{"formula": "Cu6TaVZn4", "sg": "I4/mmm, #139", "case": "at 20 GPa", "xc": "DFT-r2SCAN", "DOS near EF (about ±0.4 eV) [states/eV per atom]": 0.438}
{"formula": "W2Ru6Al3Ga", "sg": "I4mm", "xc": "SCAN+rVV10", "DOS near EF (about ±0.4 eV) [states/eV per atom]": 0.491}
{"formula": "C4Hf3V", "sg": "Pm-3m, #221", "xc": "DFT (LDA)", "DOS near EF (about ±0.4 eV) [states/eV per atom]": 0.339, "arithmetic mean of the Voigt and Reuss shear moduli [GPa]": 195.1, "Young's modulus (Voigt–Reuss–Hill average) [GPa]": 471.5, "formation energy referenced to the Fm-3m phases of HfC and VC [meV/atom]": 133.7, "Voigt-Reuss-Hill Poisson ratio ν_VRH": 0.208, "vL (polycrystal) [km s⁻¹]": 6.704}
{"formula": "Mg2Ge", "sg": "Pnma", "xc": "DFT-r2SCAN", "DOS near EF (about ±0.4 eV) [states/eV per atom]": 0.152, "arithmetic mean of the Voigt and Reuss shear moduli [GPa]": 29.37, "Young's modulus (Voigt–Reuss–Hill average) [GPa]": 75.42, "total energy with respect to the Fm-3m structure [meV/atom]": 94.96, "Voigt-Reuss-Hill Poisson ratio ν_VRH": 0.284, "vL (polycrystal) [km s⁻¹]": 5.362, "measured": "Mg2Ge (Fm-3m): shear modulus = 46.8 GPa (Voigt average from measured stiffnesses)"}
{"formula": "LaS4Sc3", "sg": "Pm-3m, #221", "xc": "r²SCAN-L", "DOS near EF (about ±0.4 eV) [states/eV per atom]": 0.660, "formation energy referenced to the Fm-3m phases of ScS and LaS [meV/atom]": 158.3}
{"formula": "NiSn4", "sg": "Fmmm, #69", "xc": "optB86b-vdW", "DOS near EF (about ±0.4 eV) [states/eV per atom]": 0.462}
{"formula": "HfPt4Se9Te", "sg": "P3m1, #156", "case": "+2.4% biaxial strain in the (0001) plane, other dimensions held", "xc": "HSE06+D3(BJ)", "DOS near EF (about ±0.4 eV) [states/eV per atom]": 0.175, "elastic strain energy [meV/atom]": 16.79, "mean biaxial stress (tension positive) [GPa]": 5.327}
{"formula": "Al3Ti2W", "sg": "P2/m, #10", "xc": "DFT-HSE06", "DOS near EF (about ±0.4 eV) [states/eV per atom]": 0.478, "max. Γ phonon freq. (computed cell) [cm⁻¹]": 356.1}
{"formula": "SbZr2", "sg": "P4/nmm, #129", "xc": "DFT (LDA)", "DOS near EF (about ±0.4 eV) [states/eV per atom]": 0.703}
{"formula": "CoFe2NiP4Pd4", "sg": "I-42m, #121", "xc": "DFT-HSE06", "DOS near EF (about ±0.4 eV) [states/eV per atom]": 0.225}
{"formula": "Ga3Hf2Nb3Ti3Zr", "sg": "Cmm2, #35", "xc": "DFT-r2SCAN", "DOS near EF (about ±0.4 eV) [states/eV per atom]": 1.012, "max. Γ phonon freq. (computed cell) [cm⁻¹]": 243.4, "formation energy referenced to the P4mm phases of HfTiNbGa and ZrTiNbGa [meV/atom]": 0.268}
{"formula": "Ag2Al2MgSr", "sg": "C2/m, #12", "xc": "AM05", "DOS near EF (about ±0.4 eV) [states/eV per atom]": 0.410}
{"formula": "Co6HfNbSc4", "sg": "I4/mmm, #139", "xc": "DFT-PBEsol", "DOS near EF (about ±0.4 eV) [states/eV per atom]": 0.752, "spin polarization ratio near the Fermi energy [%]": 11.62, "largest single-site spin moment (m_max) [μ_B]": 0.599}
{"formula": "As6GaIn3Sb2", "sg": "P3m1, #156", "xc": "DFT-PBEsol", "DOS near EF (about ±0.4 eV) [states/eV per atom]": 0.169}
{"formula": "Bi4Gd4Pd3Pt", "sg": "P-43m, #215", "xc": "DFT-HSE06", "DOS near EF (about ±0.4 eV) [states/eV per atom]": 0.038, "spin polarization ratio near the Fermi energy [%]": 14.50, "largest single-site spin moment (m_max) [μ_B]": 7.080}
{"formula": "Ta2TiN3", "sg": "P63/mmc", "xc": "r²SCAN+SOC", "DOS near EF (about ±0.4 eV) [states/eV per atom]": 0.434}
{"formula": "GeSi4Sn", "sg": "P3m1, #156", "xc": "SCAN", "DOS near EF (about ±0.4 eV) [states/eV per atom]": 0.070}
{"formula": "Lu6TaO12", "sg": "R-3", "xc": "DFT-HSE06", "remark": "doubtful: the average over energy may be far from the value at the Fermi level itself, and can even change the other way", "DOS near EF (about ±0.4 eV) [states/eV per atom]": 0.417}
{"formula": "BaNiSi", "sg": "P4/nmm, #129", "xc": "BEEF-vdW", "DOS near EF (about ±0.4 eV) [states/eV per atom]": 0.770}
{"formula": "AlTi", "sg": "Pnma, #62", "xc": "DFT-PBEsol", "DOS near EF (about ±0.4 eV) [states/eV per atom]": 0.710}
{"formula": "L10 IrMn", "sg": "P4/mmm", "case": "+5.4% shear strain between [110] and [001]", "xc": "r²SCAN+SOC", "DOS near EF (about ±0.4 eV) [states/eV per atom]": 1.069, "largest single-site spin moment (m_max) [μ_B]": 3.414, "maximum on-site orbital magnetic moment (absolute value) [μ_B]": 0.091}
{"formula": "S2Se6Te2Ti5", "sg": "P3m1, #156", "case": "-1% biaxial strain in the (0001) plane", "xc": "rVV10", "DOS near EF (about ±0.4 eV) [states/eV per atom]": 0.470, "elastic strain energy [meV/atom]": 1.769, "mean biaxial stress (tension positive) [GPa]": -1.241}
{"formula": "Nb2S3Se", "sg": "P-3m1, #164", "xc": "rVV10", "DOS near EF (about ±0.4 eV) [states/eV per atom]": 0.560, "arithmetic mean of the Voigt and Reuss shear moduli [GPa]": 28.86, "Young's modulus (Voigt–Reuss–Hill average) [GPa]": 71.27, "elastic stiffness constant C11 [GPa]": 140.1, "elastic stiffness constant C12 [GPa]": 30.24, "elastic stiffness constant C13 [GPa]": 14.96}
{"formula": "Ba6CdIn3Na2", "sg": "Immm, #71", "xc": "BEEF-vdW", "DOS near EF (about ±0.4 eV) [states/eV per atom]": 0.918}
{"formula": "MgRh4Zn3Zr4", "sg": "I4mm, #107", "case": "-0.8% uniaxial strain along [001]", "xc": "MS0", "DOS near EF (about ±0.4 eV) [states/eV per atom]": 0.631}
{"formula": "BaRh2Zn", "sg": "C2/m, #12", "xc": "r²SCAN+SOC", "DOS near EF (about ±0.4 eV) [states/eV per atom]": 0.691}
{"formula": "AgAuLaSi2", "sg": "F222, #22", "xc": "DFT-HSE06", "DOS near EF (about ±0.4 eV) [states/eV per atom]": 0.203, "max. Γ phonon freq. (computed cell) [cm⁻¹]": 426.7, "formation energy referenced to the I4/mmm phases of LaAg2Si2 and LaAu2Si2 [meV/atom]": -13.19}
{"formula": "Ca3CuMnO5", "sg": "Imm2, #44", "xc": "r²SCAN+rVV10", "DOS near EF (about ±0.4 eV) [states/eV per atom]": 0.094, "spin polarization ratio near the Fermi energy [%]": -51.45, "largest single-site spin moment (m_max) [μ_B]": 2.937, "formation energy referenced to the Immm phases of Ca3Cu2O5 and Ca3Mn2O5 [meV/atom]": -22.73}
{"formula": "CNTaTi", "sg": "P31m, #157", "case": "on the lattice of VTaCN", "xc": "rev-vdW-DF2", "DOS near EF (about ±0.4 eV) [states/eV per atom]": 0.427}
{"formula": "BaO8Pt4", "sg": "R-3m, #166", "xc": "DFT-PBEsol", "remark": "doubtful: a missing or small moment may come from starting with too little spin, or none", "DOS near EF (about ±0.4 eV) [states/eV per atom]": 0.709}
{"formula": "AuNi5Pd2", "sg": "Cmmm, #65", "xc": "HISS", "DOS near EF (about ±0.4 eV) [states/eV per atom]": 0.206, "spin polarization ratio near the Fermi energy [%]": -8.74, "largest single-site spin moment (m_max) [μ_B]": 1.024}
{"formula": "SrLa2CSn", "sg": "P4/mmm", "xc": "HISS", "DOS near EF (about ±0.4 eV) [states/eV per atom]": 0.159}